Simulation summary

Compound, Space group, System, Method, Result
gallium nitride, -, "Tc at the Ga position, charge +1, spin 1/2, about Cs symmetry, nucleus: Ga with 4 N at 1.93 to 1.97 Å, 3.26 Å from the atom with the most spin, mean of 2 alike", PBEsol on HSE06 geometries, ⁶⁹Ga quadrupolar coupling constant CQ 11.5 MHz; Voronoi spin population of the atom 0.002 electrons
monoclinic Ga2O3, -, "Mg_Ga-C_O, charge 0, spin 1/2, on the O site with 3 Ga at a mean 1.91 Å and the Ga site with 6 O at a mean 2.00 Å, about C1 symmetry, nucleus: Ga with 6 O at 1.89 to 2.09 Å, 4.47 Å from the atom with the most spin", hybrid DFT (HSE06), ⁶⁹Ga quadrupolar coupling constant CQ -11.2 MHz; nuclear quadrupole coupling asymmetry η 0.78; Voronoi spin population of the atom 0.002 electrons; s-orbital spin population in the atom's PAW sphere 0.001 electrons; local p-channel spin population (PAW-sphere projection) 0.001 electrons; atomic d spin population ρd (PAW sphere) 0.001 electrons
Ga1 In1 O4 Zn1, "P2/m, no. 10", "F_i-Li_Zn, Ga and Zn ordered in rows, charge +1, spin 3/2, about C1 symmetry, nucleus: Ga with 5 O at 1.85 to 2.07 Å, 4.31 Å from the atom with the most spin", r²SCAN on HSE06 geometries, ⁶⁹Ga quadrupolar coupling constant CQ 10.3 MHz; Voronoi spin population of the atom -0.011 electrons
tetragonal rutile SnO2, -, "Nb_Sn-Ga_Sn, charge +1, spin 1/2, about Cs symmetry, nucleus: Ga with 5 O at 1.91 to 2.17 Å, part of the defect, 2.17 Å from the atom with the most spin", DD-PBE0 on HSE06 geometries, ⁶⁹Ga quadrupolar coupling constant CQ 27.6 MHz; Voronoi spin population of the atom -0.007 electrons